{"formula": "amorphous In-Ga oxide (In:Ga = 1:1)", "case": "108 O atoms, defect-free, quenched sample 8", "xc": "r2SCAN meta-GGA", "remark": "not checked against measurements; a learned potential made the glass", "site-to-site standard deviation of the initial-state oxygen 1s core-level shift [eV]": 0.37, "lowest initial-state O 1s BE shift relative to the site average [eV]": -0.91, "initial-state EB,max − ⟨EB⟩ for the O 1s level of these atoms [eV]": 0.91}
{"formula": "F-terminated Si₀.₅Ge₀.₅(100)-(2×1) surface with one F per dimer atom", "case": "etch step (*Ge)GeF3 + *Ge-F → *Ge + *Ge + GeF4(g) (GeF4 leaving, with a neighbour's F; once the site has reacted with 2 F2), surface area of 1.22 nm² per cell", "xc": "HSE06-D3(BJ)//r2SCAN+rVV10 with a ωB97M-V cluster correction", "remark": "not checked against measurements; one random arrangement of the alloy", "energy of reaction to the adsorbed products, desorption energy not included [eV]": 1.38}
{"formula": "α-quartz germanium dioxide", "case": "(N(O)–Y(Ge)) defect complex, charge 0, spin 1, about C1 symmetry, nucleus: O with 2 Ge at 1.75 Å, 3.17 Å from the atom with the most spin", "xc": "r2SCAN on HSE06 geometries", "remark": "in a test radical the isotropic part was over 25% off the all-electron value", "isotropic part of the ¹⁷O hyperfine tensor [MHz]": -3.82, "¹⁷O anisotropic HFCC A_aniso (A∥ = A_iso + 2A_aniso) [MHz]": -1.04}
{"formula": "In-Ga-Zn oxide (amorphous, 2:1:3 metal atomic ratio)", "case": "H atom (neighbours Ga at 1.82 Å (which has 4 O), In at 1.88 Å (5 O); nearest O at 2.37 and 2.42 Å; H at 1.58 Å) at an O vacancy with two H 3.6 and 3.9 Å away (charge +2; as one H on metal and a hydroxyl; the missing O was bonded to 1 In and 3 Zn; the metals nearest to the vacant site are Zn at 1.7 Å, Zn at 2.2 Å, Zn at 2.2 Å, In at 2.5 Å and Zn at 3.0 Å)", "xc": "HSE06 on r2SCAN geometries", "remark": "such values missed their lab check, which had only other elements; a learned potential made the glass", "C_Q(²H) [MHz]": 0.068, "ηQ": 0.28}
{"formula": "a 5-atom Re cluster on monolayer MoTe2", "case": "unreacted with the surface", "xc": "r2SCAN+rVV10", "remark": "this method missed its lab check; rests on an intact structure that is metastable against reacting with the surface; the program warned about an electronic state; the flat form isn't level", "energy difference between heaped or upright and flat-lying structures (former minus latter) [eV]": -1.83}
{"formula": "In-Ga-Zn oxide (amorphous, 1:1:2 metal atomic ratio)", "case": "O atom (neighbours Ga at 1.84 Å (which has 4 O), Zn at 1.95 Å (4 O), In at 2.04 Å (5 O); 2.58 Å from the defect) at interstitial H (charge -1; as H on metal; nearest metals Zn at 1.7 Å, Ga at 1.7 Å, Zn at 2.6 Å, Ga at 3.2 Å and In at 3.3 Å)", "xc": "LAK on r2SCAN geometries", "remark": "such values missed their lab check; a learned potential made the glass; usually not the lowest form at this charge; includes a lasting rearrangement of the glass", "oxygen-17 quadrupolar coupling C_Q [MHz]": 3.89, "ηQ": 0.44}
{"formula": "molybdenum acetylacetonate complex Mo(acac)2 adsorbed on Mo(111)", "case": "acac: acetylacetonate", "xc": "optB88-vdW//rev-vdW-DF2", "remark": "the same calculation in rev-vdW-DF2 missed its lab check", "formation energy (reference phases: Mo(s), CH₄(g), H₂O(g), H₂(g)) [eV]": 4.80}
{"formula": "V_O near the a-ZrO₂/a-SiO₂ interface", "case": "a-ZrO₂ side, 2.0 Å from interface 2, site with 3 Zr nearest neighbors", "xc": "HSE06 hybrid DFT", "remark": "one site in one model; the glass itself may hold the carrier; a lower structure may be missing; this method missed its lab check", "ε(+2/0) − E_VBM, a-ZrO₂ [eV]": 4.77, "CTL (+2/0) depth below the a-ZrO₂ CBM [eV]": 0.29, "ε(+2/0) − E_VBM, a-SiO₂ [eV]": 5.27, "CTL (+2/0) depth below the a-SiO₂ CBM [eV]": 2.20}
{"formula": "Al-substituted perovskite BaZrO₃ (1 Al_Zr + 1 H_i per 8 f.u.)", "case": "configuration: lowest-energy found, stress: none, space group: Pm, axes: pseudocubic (a ≤ b ≤ c)", "xc": "r2SCAN+rVV10", "remark": "this method missed its lab check; functionals disagree on whether it's polar; its symmetry isn't settled", "wavenumber of the soft transverse optical phonon polarised along a [cm^-1]": 120, "soft-mode frequency along the b axis [cm^-1]": 122, "soft-mode frequency along the c axis [cm^-1]": 115, "fraction of the a-axis ionic permittivity due to the soft mode": 0.26, "proportion of the ionic dielectric response along b arising from the soft phonon": 0.19, "c-axis soft-mode contribution normalized to the c-axis ionic dielectric constant": 0.20}
{"formula": "the gas-phase oxidative addition Ir(hfac)(CO) + CH3CH2I → Ir(C2H5)(hfac)I(CO)", "case": "hfac: hexafluoroacetylacetonate", "xc": "PW6B95-D3(BJ)//ωB97X-D3(BJ)", "remark": "the same calculation in ωB97M-V missed its lab check on activation energies; backside and radical paths weren't searched", "activation enthalpy at 298 K relative to the separated reactants on the singlet surface [kJ mol⁻¹]": -74.1}
{"formula": "a-SiO₂ (4.1 OH/nm²)", "case": "band of the rock of CH3 bonded to N (the 3rd highest in wavenumber of 4 such; 2 modes per cell) at the reacting site after the step O-H* + SiMe2(NMe2)2 → O-SiMe(NMe2)2* + CH4, in-plane cell area of 1.5 nm²", "xc": "r2SCAN+rVV10", "remark": "one small patch, and a learned potential made the glass; the product may have lower forms", "portion of the band attributable to the stated motion [%]": 75}
{"formula": "In-Ga-Zn oxide (amorphous, 3:1:2 metal atomic ratio)", "case": "nearest metal to an H on metal at an O vacancy holding two H (charge 0)", "xc": "HSE06 on r2SCAN geometries", "remark": "such values missed their lab check, which had only other elements; a learned potential made the glass; some sites include a lasting rearrangement of the glass", "¹¹⁵In NMR quadrupolar coupling magnitude abs(C_Q), averaged over 8 In sites [MHz]": 207, "unsigned quadrupolar coupling C_Q of the ¹¹⁵In nucleus, lowest value among 8 sites where the species is In [MHz]": 111, "highest absolute value of C_Q(¹¹⁵In) across 8 sites occupied by indium [MHz]": 295, "¹¹⁵In C_Q magnitude std. dev. (1σ, 8 In sites) [MHz]": 57, "mean absolute value of C_Q(In-115) over the 3 sites bonded to 4 O plus 1 H [MHz]": 199, "mean absolute value of C_Q(In-115) over the 3 sites bonded to 5 O plus 1 H [MHz]": 235}
{"formula": "4H-silicon carbide", "sg": "P6₃mc, #186", "case": "Pd(Si), 4H host, h site of the Si sublattice, -1 charge state, spin-3/2, near-C3v symmetry", "xc": "DD-PBE0 on HSE06 geometries", "summed spin population Σρ(C) [electrons]": 1.67, "summed spin population Σρ(Pd) [electrons]": 0.98, "summed spin population Σρ(Si) [electrons]": 0.35}
{"formula": "dangling bond of Si3≡Si• type near the Si(001)/HfSiO₄ interface", "case": "0.5 Å into the Si from interface 2, the lower (001) face of Si against HfSiO4, total charge -1, reaction: Si-H → H in one of that atom's back bonds", "xc": "r2SCAN + harmonic transition-state theory", "remark": "one path at one site in one model; a carrier stays in the bands, so the reacting atoms have another charge; only H's modes are counted; no tunnelling; the same calculation in HSE06 missed its lab check", "hydrogen/deuterium rate ratio of the forward reaction at 125 °C": 1.7, "hydrogen/deuterium rate ratio of the forward reaction at 400 °C": 1.5, "reverse H/D kinetic isotope effect at 125 °C": 1.4, "reverse H/D kinetic isotope effect at 400 °C": 1.4}
{"formula": "initially bare Si(111), with adatoms and rest atoms (2×2), after adsorbing 15.6 Br per nm²", "case": "removal of one surface atom as SiBr3(g), 1.53 nm² cell", "xc": "RPBE//r2SCAN+rVV10", "remark": "not checked against measurements; a rebuilt layer, which a real surface needn't reach; an upper bound", "minimum removal energy over the sites sampled, any ligands coming from the surface [eV]": 0.67}
{"formula": "trigonal ditantalum nitride", "sg": "P3̄1m, #162", "case": "bound C–vacancy pair, with the vacancy on the Ta site,, 5 Ta neighboring C, with off-lattice displacement of host N", "xc": "RPBE on rescaled r2SCAN geometries", "remark": "not checked against measurements; the lowest interstitial has a host atom off its site, which may take a high barrier to reach; in the undisturbed crystal it would dissolve less, bind to vacancies more strongly and perhaps move faster", "vacancy trapping energy of interstitial carbon neglecting zero-point energy (positive when trapping is favorable) [eV]": 0.19, "zero-point-corrected vacancy binding energy E_bind of interstitial C (ZPE from r2SCAN, positive when binding is favorable) [eV]": 0.20}
{"formula": "monoclinic hafnium oxide", "case": "(N(O)–Ta(Hf)) defect complex, charge +1, spin 1/2, on the O site with 3 Hf at a mean 2.08 Å, about C1 symmetry, nucleus: Ta with 6 O at 1.94 to 2.17 Å and 1 N at 2.02 Å, part of the defect, 2.02 Å from the atom with the most spin", "xc": "PBEsol on HSE06 geometries", "remark": "transition-metal guests' couplings missed their lab check; this charge is never the stable one; the isotropic part lacks core polarization", "¹⁸¹Ta anisotropic hyperfine parameter b (A∥ = a + 2b) [MHz]": -2.48}
{"formula": "elementary step SiCl₂* → SiCl* + Cl* on CoSi(100) (Co/Si termination, O precoverage 10.2 nm⁻²)", "case": "in-plane cell area 1.17 nm²", "xc": "rev-vdW-DF2", "remark": "the saddle has no imaginary mode on a rigid slab; the surface itself rearranges; counts from the reactant's rearranged layer; may include a further rebuilding of the surface", "zero-point energy correction to the forward activation energy [eV]": -0.01}
{"formula": "clean nickel (111) surface", "case": "ordered monolayer of the thiol C12H10S (R-SH → RS* + ½ H2, R = biphenyl-4-yl)", "xc": "BEEF-vdW on rev-vdW-DF2 geometries", "remark": "this kind of calculation missed its lab check", "surface coverage that minimizes the energy per molecule (out of 3.21, 3.85 and 4.81) [molecules/nm²]": 3.21}
{"formula": "Ge-H cleavage by NH₂O⁻(aq) in GeH₃-H", "case": "3 additional explicit water molecules, 1 M etchant, direct pathway without adduct formation", "xc": "B3LYP-D4/C-PCM", "remark": "this method missed its lab check; a lower path may exist; ωB97M-V's barriers for Ge and SiGe are far above those from measured etch rates", "rise in G at 25 °C evaluated between the same two points as the ωB97M-V barrier [kJ mol⁻¹]": 127.3}
{"formula": "amorphous oxide of In and Zn in the atomic ratio 1:2", "case": "Zn atom (bonded to 4 O at 1.97 to 2.07 Å), no defects, quench #4", "xc": "r2SCAN meta-GGA", "remark": "such values missed their lab check; a learned potential made the glass", "C_Q(⁶⁷Zn) [MHz]": 25.5, "ηQ": 0.42}
{"formula": "amorphous ZrF4", "case": "reaction Zr* + 4 F* + pyridine(g) → Zr vacancy + ZrF4(py)(g) (py = pyridine) at a top Zr atom (originally bonded to 6 F), 1.39 nm² cell", "xc": "r2SCAN+rVV10", "remark": "not checked against measurements; one site of one small amorphous model", "overall reaction energy, normalized per atom removed [eV]": 1.84}
{"formula": "reaction Rh(acac)(cod)* → Rh(CH3C(O)CHC(CH2)O)(cod)* + H* on Rh(211) precovered with 7.9 NH per nm²", "case": "1.78 nm² cell, acac: acetylacetonate, cod: 1,5-cyclooctadiene", "xc": "harmonic transition-state theory on RPBE//rev-vdW-DF2", "remark": "any barrier to entering the layer is left out; may be too fast, as any rise to the separated fragments isn't counted", "log10 of the reactive sticking coefficient at 300 °C, neglecting site blocking by the layer": -22.1}
{"formula": "BN", "sg": "F-43m", "case": "vacancy of B, net spin 1 μB at charge -2 and 0 μB at charge -3", "xc": "HSE06 + one-dimensional multiphonon theory", "remark": "the carrier changes its orbital on the way; from an extrapolated curve; other routes probably dominate; such values missed their lab check badly, and real capture can be far faster", "direct multiphonon hole capture cross-section at 300 K, charge state -3 [cm²]": 1.1e-24, "direct multiphonon hole capture cross-section at 150 K, charge state -3 [cm²]": 2e-24, "direct multiphonon hole capture cross-section at 450 K, charge state -3 [cm²]": 1.2e-24, "hole trapping coefficient at 300 K via direct multiphonon emission, trap charge state -3 prior to capture [cm³/s]": 1.3e-17, "apparent activation energy Eσ for hole capture at charge -3, from the cross-section near 300 K [eV]": -0.01}
{"formula": "ferroelectric Pca2_1 Hf₀.₅Zr₀.₅O₂(001) film sandwiched between Nb(110) electrodes under short-circuit conditions", "case": "8 cation planes thick, ordered alloy, bcc Nb strained to fit the film, abrupt single-domain model, polarization counted from cubic fluorite, polarized from bottom to top, with one O moved from the film's outermost layer into the electrode at the top interface, one per 79 Å², neutral cell", "xc": "r2SCAN+rVV10", "remark": "this method missed its lab check", "energy to transfer that O atom into the electrode [eV]": 0.79}
{"formula": "the reaction Ni(CH2CHCH2)2* → Ni(CH2CHCH2)(CH2CCH2)* + H* on Ni-terminated δ-Ni2Si(100) (axes b < a < c) precovered with 7.6 H per nm²", "case": "1.05 nm² cell", "xc": "optB88-vdW//rev-vdW-DF2", "remark": "the same calculation in rev-vdW-DF2 missed its lab check on clean surfaces' barriers; the layer rearranges into a higher form than its reference, and a lower one may exist; the barrier may be too low, as DFT didn't follow the whole path; it binds differently on the clean surface", "transition-state energy relative to that on the clean surface, both referenced to the gas phase [eV]": 0.55}
{"formula": "alpha-gallium nitride", "case": "(B(Ga)–Mn(Ga)) defect complex, charge 0, spin 2, about C1 symmetry, nucleus: Ga with 4 N at 1.92 to 1.95 Å, 3.2 Å from the atom with the most spin", "xc": "PBEsol on HSE06 geometries", "remark": "the isotropic part lacks core polarization", "⁶⁹Ga isotropic hyperfine coupling [MHz]": 16.8, "dipolar hyperfine coupling T(⁶⁹Ga) (A∥ = A_iso + 2T) [MHz]": 1.06}
{"formula": "diffusion of the pair of substitutional W and a vacancy on Ni sites along the Σ3 (112)[11̄0] symmetric tilt grain boundary in CsCl-type NiAl", "xc": "DFT (PBEsol)", "remark": "not checked against measurements; a path might leave an antisite behind; may depend on the cell's width; a lower path may exist", "ΔEm ([111̄]) [eV]": 2.89, "lowest activation energy for migration along the boundary minus that in the bulk [eV]": 0.10, "migration barrier in the easiest direction minus the bulk's, plus the segregation energy [eV]": -0.41}
{"formula": "cleavage of SiH₃Cl* into SiH₃* and Cl* on the (111) face of Ni/Si-terminated NiSi predosed with 1.9 Me-amd per square nanometre", "case": "1.54 nm² cell, Me-amd: N,N'-dimethylacetamidinate", "xc": "harmonic transition-state theory on r2SCAN+rVV10//rev-vdW-DF2", "remark": "the same calculation in rev-vdW-DF2 missed its lab check on clean surfaces' barriers; the layer rearranges into a higher form than its reference, and a lower one may exist; the saddle has no imaginary mode on a rigid slab; the search may have missed a lower arrangement of the layer; a lower path, on which other bonds change too, may exist; the barrier may be too low, as DFT didn't follow the whole path; getting through the layer probably has a higher barrier", "common logarithm of the rate constant of the back reaction in s⁻¹ per site, at 300 °C and unit coverages": 1.1}
{"formula": "rhombohedral lanthanum aluminate", "sg": "R3̄c, #167", "case": "(N(O)–V(Al)) defect complex, C1 geometry, q = +2", "xc": "RPBE at r2SCAN's lattice", "average distance between the defect N atom and 2 neighboring O atoms [angstrom]": 1.282}
{"formula": "bimolecular gas-phase exchange RhCl(PF₃)₂ + SiH(CH₃)₃ → RhH(PF₃)₂ + SiCl(CH₃)₃", "xc": "transition-state theory with Eckart tunneling on PBE0-D3(BJ)//ωB97X-D3(BJ)", "remark": "not checked against measurements; one step's saddle wasn't found in DFT; overstated, as the saddle lies below the reactants", "log10 of the high-pressure-limit rate constant (cm³ molecule⁻¹ s⁻¹) at 100 °C": -9.5, "log10 of the high-pressure-limit rate constant (cm³ molecule⁻¹ s⁻¹) at 200 °C": -9.6, "log10 of the high-pressure-limit rate constant (cm³ molecule⁻¹ s⁻¹) at 300 °C": -10.1, "log10 of the high-pressure-limit rate constant (cm³ molecule⁻¹ s⁻¹) at 400 °C": -10.8}
{"formula": "Ru(0001)-(2×2) with 0.25 ML of O in hcp sites", "case": "O atom (in C12H9Co2O6; bonded to C; O-C 1.14 Å; one of 2 alike) of reacted dicobalt hexacarbonyl tert-butylacetylene (split into C12H9Co2O6 (on O and Ru) and H (on Ru)), surface coverage 0.57 nm⁻²", "xc": "RPBE ΔSCF on r2SCAN+rVV10 geometries", "remark": "not checked against measurements; other products may be lower", "ΔEB(O 1s) + Φ(adsorbate-free surface), relative to gaseous Co2(CO)6(HC≡CtBu), O bonded to C [eV]": -1.82}